According to transition-state theory on HSE06-D3(BJ)//r²SCAN+rVV10, (dimethylamino)trimethylsilane adsorbed on methylated amorphous SiO2 with 2.8 Si-CH3/nm² and 1.4 OH/nm² (model of SiOCH) (1.45 nm² surface unit cell) (remark: not checked against measurements; one patch of a glass that a learned potential made; the slab may have a lower form) has an activation energy for molecular desorption from the Arrhenius equation at 250 °C of 0.78 eV, a lg(k_des/s⁻¹), molecular desorption, T = 150 °C of 8.8, a lg(k_des/s⁻¹), molecular desorption, T = 250 °C of 10.6, a lg(k_des/s⁻¹), molecular desorption, T = 350 °C of 11.8 and a lg(k_des/s⁻¹), molecular desorption, T = 450 °C of 12.7.

According to transition-state theory on rev-vdW-DF2//r²SCAN+rVV10, tetrakis(dimethylamido)hafnium adsorbed on a full inhibitor layer of aniline (bound by aniline + OH* → C6H6N* + H2O; 2.7 per nm²) on amorphous TiO2 with 4.1 OH per 100 Å² of surface (1.46 nm² surface unit cell) (remark: not checked against measurements; one patch of a glass that a learned potential made; with estimated vibrations) has an activation energy for molecular desorption from the Arrhenius equation at 250 °C of 1.82 eV, a lg(k_des/s⁻¹), molecular desorption, T = 150 °C of 1.9, a lg(k_des/s⁻¹), molecular desorption, T = 250 °C of 6.0 and a lg(k_des/s⁻¹), molecular desorption, T = 350 °C of 8.8.

According to transition-state theory on ωB97M-V//r²SCAN+rVV10, H2O adsorbed on a full inhibitor layer of 3-hexyne (bound by hexyne + H* → C6H11*; 3.0 per nm²) on hydroxylated monoclinic ZrO2(-111), with 4.5 bridging OH per nm² (1.33 nm² cell) (remark: r2SCAN+rVV10 missed its lab check on layers' densities and losses) has an activation energy for molecular desorption from the Arrhenius equation at 250 °C of 1.13 eV, a lg(k_des/s⁻¹), molecular desorption, T = 150 °C of 3.4, a lg(k_des/s⁻¹), molecular desorption, T = 250 °C of 6.0, a lg(k_des/s⁻¹), molecular desorption, T = 350 °C of 7.7 and a lg(k_des/s⁻¹), molecular desorption, T = 450 °C of 9.0.

According to transition-state theory on optB88-vdW//r²SCAN+rVV10, MoO2Br2 adsorbed on a full inhibitor layer of bis(dimethylamino)dimethylsilane (bound by SiMe2(NMe2)2 → SiC4H12N* + C2H6N*; 1.1 per nm²) on bare TiN(100) (1.78 nm² cell) (remark: not checked against measurements; with estimated vibrations) has an activation energy for molecular desorption from the Arrhenius equation at 400 °C of 3.58 eV, a lg(k_des/s⁻¹), molecular desorption, T = 250 °C of -15.4, a lg(k_des/s⁻¹), molecular desorption, T = 400 °C of -7.7 and a lg(k_des/s⁻¹), molecular desorption, T = 550 °C of -2.9.

At the transition-state theory on rev-vdW-DF2//r²SCAN+rVV10 level, H2O adsorbed on a full inhibitor layer of HCOOH (bound by HCOOH → CHO2* + ½ H2; 7.6 per nm²) on Ru (0001), bare (1.57 nm² surface unit cell) (remark: r2SCAN+rVV10 missed its lab check on layers' densities and losses) shows an activation energy for molecular desorption from the Arrhenius equation at 250 °C of 0.73 eV, a lg(k_des/s⁻¹), molecular desorption, T = 150 °C of 8.6, a lg(k_des/s⁻¹), molecular desorption, T = 250 °C of 10.3, a lg(k_des/s⁻¹), molecular desorption, T = 350 °C of 11.4 and a lg(k_des/s⁻¹), molecular desorption, T = 450 °C of 12.2.

At the transition-state theory on optB88-vdW//r²SCAN+rVV10 level, MoCl5 adsorbed on a full inhibitor layer of trimethoxy(phenyl)silane (bound by SiPh(OMe)3 → SiC9H13O3* + ½ H2; 1.3 per nm²), less one molecule per cell, on W (110), bare (1.48 nm² surface unit cell) (remark: not checked against measurements; with estimated vibrations) shows an activation energy for molecular desorption from the Arrhenius equation at 400 °C of 6.11 eV, a lg(k_des/s⁻¹), molecular desorption, T = 250 °C of -40.2, a lg(k_des/s⁻¹), molecular desorption, T = 400 °C of -27.1 and a lg(k_des/s⁻¹), molecular desorption, T = 550 °C of -18.7.

At the transition-state theory on ωB97M-V//r²SCAN+rVV10 level, bis(diethylamino)silane adsorbed on a-Si3N4 slab terminated by NH2 (4.3 nm⁻²) and NH (4.3 nm⁻²) (2.33 nm² surface unit cell) (remark: not checked against measurements; one patch of a glass that a learned potential made; the slab has a lower form) shows an activation energy for molecular desorption from the Arrhenius equation at 250 °C of 0.91 eV, a lg(k_des/s⁻¹), molecular desorption, T = 150 °C of 8.0, a lg(k_des/s⁻¹), molecular desorption, T = 250 °C of 10.1, a lg(k_des/s⁻¹), molecular desorption, T = 350 °C of 11.5 and a lg(k_des/s⁻¹), molecular desorption, T = 450 °C of 12.5.

At the transition-state theory on r²SCAN+rVV10 level, dicarbonyl(methylcyclopentadienyl)(nitrosyl)molybdenum adsorbed on a full inhibitor layer of (dimethylamino)trimethylsilane (bound by SiMe3(NMe2) → SiC5H14N* + ½ H2; 2.0 per nm²), less one molecule per cell, on Mo (110), bare (1.54 nm² surface unit cell) (remark: not checked against measurements; the adsorbed molecule has taken so much charge that it has all but reacted; with estimated vibrations) shows an activation energy for molecular desorption from the Arrhenius equation at 250 °C of 6.95 eV, a log₁₀ of the Arrhenius prefactor for desorption of the intact molecule, in s⁻¹, at 250 °C of 21.4, a lg(k_des/s⁻¹), molecular desorption, T = 150 °C of -61.5, a lg(k_des/s⁻¹), molecular desorption, T = 250 °C of -45.6 and a lg(k_des/s⁻¹), molecular desorption, T = 350 °C of -34.9.

At the transition-state theory on r²SCAN+rVV10 level, HfCl4 adsorbed on a full inhibitor layer of aniline (bound by aniline + OH* → C6H6N* + H2O; 4.2 per nm²) on OH-covered Cu2O(100) (5.6 bridging OH per nm²), a model for native Cu oxide (1.43 nm² surface unit cell) (remark: not checked against measurements; the adsorbed precursor has a lower state, perhaps behind a barrier; with estimated vibrations) shows an activation energy for molecular desorption from the Arrhenius equation at 250 °C of 0.39 eV, a log₁₀ of the Arrhenius prefactor for desorption of the intact molecule, in s⁻¹, at 250 °C of 16.5, a lg(k_des/s⁻¹), molecular desorption, T = 150 °C of 11.8 and a lg(k_des/s⁻¹), molecular desorption, T = 250 °C of 12.7.

At the transition-state theory on r²SCAN+rVV10 level, bis(cyclopentadienyl)dihydridomolybdenum adsorbed on amorphous Al2O3 with 7.2 OH per 100 Å² of surface (1.11 nm² surface unit cell) (remark: not checked against measurements; one patch of a glass that a learned potential made; the slab has a lower form) shows an activation energy for molecular desorption from the Arrhenius equation at 250 °C of 1.01 eV, a log₁₀ of the Arrhenius prefactor for desorption of the intact molecule, in s⁻¹, at 250 °C of 17.4, a lg(k_des/s⁻¹), molecular desorption, T = 150 °C of 5.3, a lg(k_des/s⁻¹), molecular desorption, T = 250 °C of 7.6, a lg(k_des/s⁻¹), molecular desorption, T = 350 °C of 9.2 and a lg(k_des/s⁻¹), molecular desorption, T = 450 °C of 10.3.

At the transition-state theory on rev-vdW-DF2//r²SCAN+rVV10 level, dichlorobis(cyclopentadienyl)hafnium adsorbed on amorphous HfO2 with 6.7 OH per 100 Å² of surface (1.19 nm² surface unit cell) (remark: not checked against measurements; one patch of a glass that a learned potential made) shows an activation energy for molecular desorption from the Arrhenius equation at 250 °C of 1.06 eV, a lg(k_des/s⁻¹), molecular desorption, T = 150 °C of 5.0, a lg(k_des/s⁻¹), molecular desorption, T = 250 °C of 7.4, a lg(k_des/s⁻¹), molecular desorption, T = 350 °C of 9.0 and a lg(k_des/s⁻¹), molecular desorption, T = 450 °C of 10.2.

At the transition-state theory on r²SCAN+rVV10 level, MoO2Cl2 adsorbed on a full inhibitor layer of butanethiol (bound by BuSH + OH* → C4H9S* + H2O; 3.1 per nm²), less one molecule per cell, on amorphous Ta2O5 with 4.7 OH per 100 Å² of surface (1.27 nm² surface unit cell) (remark: not checked against measurements; one patch of a glass that a learned potential made; the slab has a lower form; with estimated vibrations) shows an activation energy for molecular desorption from the Arrhenius equation at 400 °C of 0.99 eV, a log₁₀ of the Arrhenius prefactor for desorption of the intact molecule, in s⁻¹, at 400 °C of 17.6, a lg(k_des/s⁻¹), molecular desorption, T = 250 °C of 8.0, a lg(k_des/s⁻¹), molecular desorption, T = 400 °C of 10.2 and a lg(k_des/s⁻¹), molecular desorption, T = 550 °C of 11.5.

At the transition-state theory on r²SCAN+rVV10 level, tetraisopropoxohafnium adsorbed on a full inhibitor layer of acetylacetone (enol) (bound by Hacac → C5H7O2* + ½ H2; 2.7 per nm²), less one molecule per cell, on Cu (111), bare (1.48 nm² surface unit cell) (remark: not checked against measurements; with estimated vibrations) shows an activation energy for molecular desorption from the Arrhenius equation at 250 °C of 1.11 eV, a log₁₀ of the Arrhenius prefactor for desorption of the intact molecule, in s⁻¹, at 250 °C of 21.0, a lg(k_des/s⁻¹), molecular desorption, T = 150 °C of 7.8, a lg(k_des/s⁻¹), molecular desorption, T = 250 °C of 10.4 and a lg(k_des/s⁻¹), molecular desorption, T = 350 °C of 12.1.

According to transition-state theory on optB88-vdW//r²SCAN+rVV10, trimethoxy(propyl)silane adsorbed on Pt (111), bare (1.07 nm² surface unit cell) (remark: not checked against measurements; its electronic state is in doubt) has an activation energy for molecular desorption from the Arrhenius equation at 250 °C of 1.21 eV, a lg(k_des/s⁻¹), molecular desorption, T = 150 °C of 5.3, a lg(k_des/s⁻¹), molecular desorption, T = 250 °C of 8.0, a lg(k_des/s⁻¹), molecular desorption, T = 350 °C of 9.9 and a lg(k_des/s⁻¹), molecular desorption, T = 450 °C of 11.2.